1. GaAl$_2$SbP$_2$ [Cm]: r²SCAN (remark: doubtful) harmonic average of the effective mass of holes over crystal directions 0.389 mₑ
2. FeCuN [P4/nmm]: PBEsol density of electronic states g(E) within roughly 0.2 eV on either side of the Fermi level 0.776 states/eV per atom, near-E$_F$ spin polarization -47.60 %, maximum site-projected spin moment 1.767 μB
3. Al$_2$Te$_3$ [Imm2]: PET-MAD-S 1.6 (machine-learned potential) volume per atom 32.4 Å3/atom
4. CaLuZn$_4$ [F$\bar{4}$3m]: TPSS density of electronic states g(E) within roughly 0.2 eV on either side of the Fermi level 0.425 states/eV per atom